Calculated properties

Formula  Space group  Case  Method  Longest distance from Co to its first shell of neighbours [Å]  Strain normal to the (001) plane [%]
monoclinic CoPt₅Si₂Ge  Pm  +1% isotropic strain within the (001) plane  DFT (PBEsol)  2.383  -1.205